Calculated properties

CeRu4P12 in Im-3 (at 2 GPa) was studied in MACE-MPA-0 (machine-learned potential), where its lowest optical-branch frequency at the BZ center (negative for an imaginary mode) equals 86.82 cm⁻¹.
CuTi in P-6m2 (-2.4% biaxial strain in the (0001) plane, other dimensions held) was studied in EAM (force field) (remark: doubtful: it relaxed to a cell whose proportions differ from the given one's by over 8%), where its lowest optical-branch frequency at the BZ center (negative for an imaginary mode) equals 113.1 cm⁻¹.